Simulation summary

AlInO2 (space group No. 107) | RPA@r2SCAN | InO–AlO mixing energy (I4/mmm endmembers as reference): -29.52 meV/atom